Task: estimate the PBEsol + Landauer transport result for Al at the coherent Σ3 (112)[1-10] twin STGB of Mo (bcc) (substitutional at Mo site, 2.74 solute atoms/nm²) (remark: the same calculation in r2SCAN missed its lab check on pure metals' clean boundaries; the solute hardly binds there; the solute's site lies off the boundary plane; may not be converged).
Answer: Δγ_GB (specific resistance change from the clean GB) 0.198 fΩ m², areal resistance 0.846 fΩ m², ⟨R⟩, average electron reflection probability 51.2 % and area-normalised Landauer conductance, G/A 0.6047 ×10¹⁵ S/m²

Task: estimate the r²SCAN + Landauer transport result for S substituting for Sc at the Σ3 (112)[1-10] symmetric tilt grain boundary in L12 Al3Sc (0.61 solute atoms per nm²) (remark: this method missed its lab check on pure metals' clean boundaries; may not be converged).
Answer: Δγ_GB (specific resistance change from the clean GB) 0.050 fΩ m², areal resistance 1.83 fΩ m², ⟨R⟩, average electron reflection probability 50.7 % and area-normalised Landauer conductance, G/A 0.2773 ×10¹⁵ S/m²